DFT results

crystal, space group, system, functional, remark, E_vac − E_VBM [eV]
GaInAsSb, P3m1, "(11-20) surface, 8.6 Å film", r²SCAN, -, 5.1
(10-10)-oriented ClHLi2 surface, R-3m, 3.8 Å thin film, GGA-PBEsol, -, 5.5
(11-20)-oriented SeTeZn2 surface, P3m1, 6.2 Å thin film, HSE06@PBE, -, 6.2
(100)-oriented Al3As3Ga2P2 surface, Imm2, 5.9 Å thin film, TPSS, -, 5.3
TiVO4 (titanium vanadium oxide), I-4m2, "(100) slab, 5.7 Å thin film", r²SCAN, doubtful, 5.1
(001)-oriented cotunnite-type barium fluoride surface, -, 12.0 Å thin film, HSE03, -, 8.1
WS2 (tungsten disulphide), -, "V(S)^{×} center in a sheet, supercell of 36 atoms", GGA-PBEsol, -, 5.7
ScGaN2 (scandium gallium nitride), Pmn21, "(100) slab, 10.0 Å thin film", GGA-PBEsol, -, 4.5